| Formula | Symmetry | Functional | Energy of mixing from Pb5SeTe4 and Sn5SeTe4 in the C2/m structure [meV/atom] |
|---|---|---|---|
| monoclinic Pb<sub>4</sub>SeSnTe<sub>4</sub> | #12 | HSE | -0.688 |